substitutional Co on the Ru site at the Σ5(210)[001] symmetric tilt grain boundary of CsCl-type RuAl (solute coverage of 0.84 nm⁻²) was studied in LDA, where its moment on the Co solute atom equals 1.05 μB.